Calculated properties

a single gas-phase pair of neutral Cu and In atoms (lowest state found, E(AB) − E(A) − E(B)) was studied in scalar-relativistic r2SCAN (remark: not checked against measurements), where its E_int at R = 0.3 Å equals 8852.7 eV, its E_int at R = 0.35 Å equals 5942.5 eV, its E_int at R = 0.4 Å equals 4143.2 eV, its E_int at R = 0.45 Å equals 2988.4 eV, its E_int at R = 0.5 Å equals 2137.7 eV and its E_int at R = 0.6 Å equals 1130.2 eV.
Within LAK on r2SCAN geometries, an O atom (bonded to 1 In and 3 Zn; 2.80 Å from the defect) at an O vacancy holding two H (charge 0; as two H on metals; the missing O was bonded to 2 In and 2 Zn; nearest metals Zn at 1.8 Å, Zn at 2.0 Å, In at 2.2 Å, Ga at 3.4 Å and Ga at 3.5 Å) in a-InGaZnO4 (cooling rate 270 K/ps) (remark: such values missed their lab check; a learned potential made the glass; includes a lasting rearrangement of the glass; the sign means little, as η is near 1) is found to have a NQCC C_Q for ¹⁷O of 1.14 MHz.
individual Mo atom on a free-standing 1H-WS2 membrane with a hole of one W atom and the six S atoms bonded to it (where the adatom comes to rest) was studied in r2SCAN+rVV10 (remark: this method missed its lab check), where its perpendicular distance from the mid-plane of the sheet equals 0.44 Å.
the gas-phase reaction Al(dmap)I2 → Al(CH3)I2 + CH3N(CH3)CH2CHO (dmap: 1-dimethylamino-2-propoxide) was studied in RPBE//PBE0-D3(BJ) (remark: the same calculation in ωB97M-V missed its lab check on main-group barriers), where its activation enthalpy at 298 K (one step) equals 254.2 kJ/mol.
Within TASK on r2SCAN geometries, In2O3 (cubic, Ia-3) with a substitutional Nb content of 9.5×10²⁰/cm³ (3.12% of In lattice sites) (dopants: neutral and periodic, site neighbors: 6 O, lattice: undoped r2SCAN, site symmetry: 2, SOC: off) (remark: not checked against measurements; another form is close in energy, and other methods may prefer it; its carriers are neither clearly free nor bound) is found to have a mean energy of the lowest Nb d level in the conduction band (above the valence band edge) of 4.21 eV, a bottom of the lowest Nb d level in the conduction band (above the valence band edge) of 4.12 eV, a top of the lowest Nb d level in the conduction band (above the valence band edge) of 4.25 eV, a filling of the lowest Nb d level in the conduction band of 6 % and a share on Nb of the lowest Nb d level in the conduction band of 66 %.
Within PBE0-D3(BJ)//ωB97X-D3(BJ), the gas-phase dissociation Zr(OEt) → Zr + OEt (remark: not checked against measurements; an atom's spin-orbit lowering may be too small; a structure keeps a stray imaginary mode) is found to have a D_0 of 4.70 eV.
the cleavage of the Si–O bond by HF in water for the Si(OSiH3)F2-OSiH3 cluster model of SiO2 (1 further explicit water, etchant at 1 mol/L, associative path) was studied in ωB97M-V/C-PCM//B3LYP-D4 (remark: this method missed its lab check), where its ΔG(separated reactants → reactant complex) at 25 °C equals 28.1 kJ/mol, its free energy of intermediate 1 (adduct) at 25 °C with respect to the separated reactants equals 63.9 kJ/mol, its ΔG of TS2 vs. separated reactants (H transfer, 25 °C) equals 56.1 kJ/mol, its G_rel of intermediate 2 (adduct, 25 °C, reference: reactants at infinite separation) equals 35.8 kJ/mol, its TS3 free energy vs. free reactants (Si-O bond rupture, 25 °C) equals 39.6 kJ/mol and its Gibbs energy ΔG of the post-reactive complex relative to the reactants at infinite separation (25 °C) equals 30.8 kJ/mol.
A C atom (in C12H33HfN4; bonded to 3 H and N; C-N 1.48 Å) of reacted Hf(NEtMe)4 (turned into C12H33HfN4 (with H from the slab, on O)) on amorphous SiO2 with 4.1 OH per nm² (coverage 0.69 per nm²) was studied in PBEsol ΔSCF on r2SCAN+rVV10 geometries (remark: not checked against measurements; one small patch, and a learned potential made the glass; the surface is metastable, as it has a lower form; other products may be lower), where its C 1s core-level shift relative to C bonded to 3 H and one N in gas-phase Hf(NEtMe)4 equals -0.16 eV.
the aqueous cleavage of the Si-Sn bond of SiH3-SnH3 (a cluster model of SiGeSn) by HF (3 further explicit waters, etchant at 1 mol/L, associative path) was studied in PBE0-D3(BJ)/SMD//B3LYP-D4 (remark: this method missed its lab check; no saddle was found, so a constrained structure stands in for it), where its ΔG of TS2 vs. separated reactants (Si–Sn cleavage, 25 °C) equals 87.4 kJ/mol.
the ionization of [Pt(NH3)2(H2O)2]²⁺ in water to H⁺ and the conjugate base [Pt(NH3)2(OH)(H2O)]⁺ was studied in r2SCAN-D4/SMD//B3LYP-D4 with no outer waters and a literature proton hydration energy (remark: the same calculation in ωB97M-V/SMD missed its lab check; the method's mean absolute error on like measurements is 4.0 log units), where its pK_a at 25 °C equals 1.8.
Within HSE06-D3(BJ)//r2SCAN+rVV10, the etch step (*Si)3SiBr + Br2(g) → (*Si)2SiBr2 + *SiBr (Br2 breaking the Si-Si back bond) on Si(111) with a monolayer of H (one on each outermost Si atom) (supercell cross-section 1.15 nm²) (remark: its k-points omit Γ, so the gap may be too wide) is found to have a calculated Eg of the thin slab before reaction, surface states included of 1.85 eV, a highest occupied level of the slab relative to the vacuum level before reaction of -5.50 eV and a lowest unoccupied level of the slab relative to the vacuum level before reaction of -3.65 eV.
Within r2SCAN, an O atom (bonded to 2 In and 1 Zn; 3.11 Å from the defect) at an O vacancy (charge +2; the missing O was bonded to 4 In; nearest metals In at 1.7 Å, In at 2.1 Å, In at 2.3 Å, In at 2.5 Å and Zn at 3.2 Å) in In-Ga-Zn oxide (amorphous, 5:1:6 metal atomic ratio) (remark: such values missed their lab check; a learned potential made the glass; includes a lasting rearrangement of the glass) is found to have a NQCC C_Q for ¹⁷O of 2.93 MHz and a η (EFG) of 0.60.
polar orthorhombic (Pca21) Hf0.5Zr0.5O2 with La on 6.25% of the cation sites and P on 6.25% of the cation sites (stress-free, one quasi-random Hf14Zr14La2P2O64 cell) was studied in HSE06 (remark: the polar phase is strongly distorted; a more distorted form of the stress-free polar phase is lower; linear only in small fields), where its mean static dielectric constant at fixed strain equals 36.4, its εa at fixed strain (static, long axis) equals 21.1, its static dielectric constant along b at fixed strain equals 32.8 and its static dielectric constant along the polar c axis at fixed strain equals 55.3.
Within r2SCAN with semicore states, an O atom (bonded to 1 In, 1 Ga and 1 Zn at 1.83 to 2.13 Å) in In-Ga-Zn oxide (amorphous, 2:3:1 metal atomic ratio) (defect-free, melt-quenched sample 1) (remark: such values missed their lab check; a learned potential made the glass) is found to have a NQCC C_Q for ¹⁷O of 4.05 MHz.
Within r2SCAN+rVV10, the reaction O-H* + TiCl4 → O-TiCl3* + HCl (first ligand exchange) on amorphous Ta2O5 with 4.7 OH per nm² (1.27 nm² cell) (remark: this method missed its lab check on barriers; a lower path may exist; one patch of a glass that a learned potential made) is found to have an Ea (relative to the adsorbed state) of 0.63 eV, a transition state energy with respect to the isolated reactants of -0.60 eV, a reverse barrier height with respect to the products in their adsorbed state of 0.50 eV and an energetic span of the reaction path, desorption included (largest rise from any state to a later one) of 0.63 eV.
Within transition-state theory on RPBE//r2SCAN+rVV10, the etch step (*Ge)2Ge(OH)2 + H2O(g) → (*Ge)Ge(OH)3 + *GeH (H2O breaking the Ge-Ge back bond; once the site has reacted with 1 H2O) on Si0.5Ge0.5(100)-(2×1), with one H on each dimer atom (1.22 nm² cell) (remark: r2SCAN+rVV10 missed its lab check on barriers; one random arrangement of the alloy) is found to have a base-10 logarithm of the forward rate per unoccupied site in s⁻¹, from the gas at 1 Torr, 25 °C of -19.2, a base-10 logarithm of the forward rate per unoccupied site in s⁻¹, from the gas at 1 Torr, 250 °C of -9.9 and a base-10 logarithm of the forward rate per unoccupied site in s⁻¹, from the gas at 1 Torr, 600 °C of -4.8.
Within ωB97M-V//ωB97X-D3(BJ), the gas-phase dissociation Al(iPr)2⁺ → Al(iPr) + iPr⁺ (remark: not checked against measurements) is found to have a D(0 K) of 2.77 eV.
Within r2SCAN on r2SCAN+rVV10 geometries, a slab model of the orthorhombic Pca21 HfO2 (101) surface (free-standing, 8 cation layers) (c as polar axis, peroxo groups on both surfaces from 3 additional O per 36 Å² on each) (remark: not checked against measurements; includes the effect of the field from its faces' net charge; it may have no barrier to the lower form; only metastable) is found to have a surface excess energy per unit area relative to the parent crystal and gaseous O2 at 0 K, averaged over both sides of 2.530 J m⁻², an excess energy over the bulk monoclinic (P21/c) polymorph and free O2 molecules at 0 K of 780.0 meV per cation and a ΔE_rxn for bare film + O2 → surface peroxide, per O added (negative if exothermic) of 0.327 eV.
An O atom (bonded to 3 In and 1 Zn; 2.29 Å from the defect) at interstitial H (charge -1; as H on metal; nearest metals In at 1.9 Å, In at 2.0 Å, In at 2.2 Å, In at 3.2 Å and Zn at 3.3 Å) in amorphous oxide of In and Zn in the atomic ratio 5:1 was studied in r2SCAN (remark: not checked against measurements; a learned potential made the glass; usually not the lowest form at this charge; without the cell's charged background, about 0.2 eV higher per unit of positive charge; with the core hole its sign may differ), where its initial-state O 1s core-level binding energy shift relative to the O average in the defect-free film equals 0.06 eV and its change in the atom's initial-state O 1s binding energy on introducing the defect equals -0.49 eV.
Mo(cyclo[CCHCHCHCHCH])* dissociation on Si-terminated Mo3Si(110) (forming Mo* + cyclo[CCHCHCHCHCH]*) was studied in optB88-vdW//rev-vdW-DF2 (remark: the same calculation in rev-vdW-DF2 missed its lab check; no saddle was found on the path; the top lies below the separated reactants or products), where its activation energy along the proposed path, from the adsorbed reactant equals 1.37 eV.
Within HSE06-D3(BJ)//r2SCAN+rVV10, the reaction [C2H2N3]* + MoO2Cl2 → Cl* + [C2H2N3]MoO2Cl at a full inhibitor layer of 1,2,4-triazole (bound by triazole + NH2* → C2H2N3* + NH3; 3.4 per nm²) on a-Si3N4 with 4.3 NH2/nm² and 4.3 NH/nm² (simulation cell cross-section 1.16 nm²) (remark: not checked against measurements; its edge-sharing tetrahedra may be unusually reactive; one patch of a glass that a learned potential made; the slab has a lower form) is found to have a reaction energy before product desorption, relative to the separated reactants of -0.74 eV and a reaction energy to the fully separated products, referenced to the separated reactants of 0.38 eV.
Within harmonic transition-state theory on RPBE//rev-vdW-DF2, SiCl2(a) → SiCl(a) + Cl(a) on the Mo(110) surface with a preadsorbed silicon density of 14.3 atoms/nm² (cell cross-section 1.12 nm^2) (remark: the surface itself rearranges; the layer rearranges into a higher form than its reference, and a lower one may exist) is found to have a log10 kf(200 °C) in s⁻¹ of 8.0, a log10 kf(300 °C) in s⁻¹ of 8.9 and a log10 kf(400 °C) in s⁻¹ of 9.4.
Within LAK + Boltzmann transport with a constant mean free path, monoclinic niobium ditelluride (r²SCAN geometry, b < c < a setting) (remark: not checked against measurements; without dispersion, so weakly bound layers or chains may lie too far apart) is found to have a Δρ⊥/ρ0 (orbital, averaged over three axes, Bλ = 100 T·nm) of 3.2 %, a Δρ⊥/ρ0 (orbital, averaged over three axes, Bλ = 1000 T·nm) of 64 %, an orbital magnetoresistance with field parallel to current (average of three axes, B times mean free path = 100 T nm) of 2.2 % and an orbital magnetoresistance with field parallel to current (average of three axes, B times mean free path = 1000 T nm) of 34 %.
atomic H adsorbed on Ru(0001) precovered with 1.3 PhEt per nm² (1.59 nm² cell, PhEt: ethylbenzene) was studied in optB88-vdW//rev-vdW-DF2 (remark: the same calculation in rev-vdW-DF2 missed its lab check on clean surfaces), where its E_f [reference species: H2(g)] equals -0.53 eV.